Computed values

MoS$_{4}$W (space group P$\bar{6}$m2, #187), +2.25% biaxial strain in the (0001) plane by r2SCAN+rVV10 => volume 18.7 Å^3/atom